First-principles data

Task: estimate the r²SCAN result for nickel indium germanide (Ni<sub>2</sub>InGe) [Fm-3m, no. 225].
Answer: density of states within about 0.2 eV of the Fermi level 0.363 states/eV per atom and mean Fermi velocity 6.683 10⁵ m/s

Task: estimate the r²SCAN result for face-centered cubic Mo.
Answer: density of states within about 0.2 eV of the Fermi level 1.205 states/eV per atom, mean Fermi velocity 5.492 10⁵ m/s and energy relative to the bcc structure 473.4 meV/atom

Q: What does PBE give for lanthanum yttrium tantalum oxide (LaYTa<sub>2</sub>O<sub>8</sub>) [P2, no. 3] (+3% shear strain between [010] and [100])?
A: The computed band gap is 3.96 eV.

Q: What does PBEsol give for ordered In<sub>0.5</sub>Ga<sub>0.5</sub>P<sub>0.5</sub>Sb<sub>0.5</sub> [Pmn2<sub>1</sub>, no. 31]?
A: The formation energy is -0.13 eV per atom.

Q: What does PBE give for Sn<sub>5</sub>Zn<sub>3</sub>S<sub>7</sub>Se [P3m1, no. 156] (remark: doubtful: the gap is so narrow that the bands may be inverted)?
A: The hole mass (harmonic mean over directions) is 0.467 m_e.

Task: estimate the PBE result for HfZrNb2O8 [P-4m2] (-1% biaxial strain in the (001) plane).
Answer: volume 10.9 Å³ per atom

Q: What does RPBE give for HfZrN2 [P4/mmm]?
A: The formation energy is -1.55 eV per atom.

Q: What does PET-OMat-S (machine-learned potential) give for Cr<sub>3</sub>CN<sub>2</sub> [Immm, no. 71]?
A: The formation energy is -0.23 eV per atom.

Q: What does PBE give for TaBGe<sub>2</sub> [R3m, no. 160] (remark: doubtful: it includes the strain energy of another functional's geometry)?
A: The formation energy is 0.18 eV per atom.

Task: estimate the r2SCAN+rVV10 result for lead scandium niobium oxide (Pb<sub>2</sub>ScNbO<sub>6</sub>) [Pmm2, no. 25].
Answer: volume 13.7 Å³ per atom

Task: estimate the GLLB-SC result for ordered W<sub>0.2</sub>Mo<sub>0.8</sub>S<sub>2</sub> [Cm, no. 8] (+3% biaxial strain in the (100) plane).
Answer: computed band gap 1.13 eV
In experiments on W0.2Mo0.8S2 (alloy), the optical gap is 1.82 eV (A exciton emission peak, exfoliated monolayer, photoluminescence).

Task: estimate the PBE+U result for HgV<sub>2</sub>P<sub>4</sub>O<sub>14</sub> [P-1, no. 2].
Answer: largest spin moment on one atom 1.890 μB

Q: What does PBE give for Zr<sub>2</sub>Si<sub>3</sub>O<sub>10</sub> [C2, no. 5] (remark: doubtful: it relaxed to a cell whose proportions differ from the given one's by over 8%)?
A: The formation energy is -2.95 eV per atom.

Q: What does PBEsol give for beta-Ca<sub>3</sub>Al<sub>2</sub>N<sub>4</sub>?
A: The computed smallest direct gap is 2.478 eV.

Task: estimate the rigid-ion Morse (force field) result for barium copper oxide (BaCu<sub>2</sub>O<sub>2</sub>) [I4<sub>1</sub>/amd, no. 141] (-4.5% biaxial strain in the (100) plane, other dimensions held).
Answer: energy relative to the unstrained cell 39.52 meV/atom and mean in-plane stress, positive in tension -10.12 GPa

Q: What does PET-MAD-S 1.6 (machine-learned potential) give for Ga5AlAs6 [P3m1]?
A: The volume is 22.9 Å³ per atom.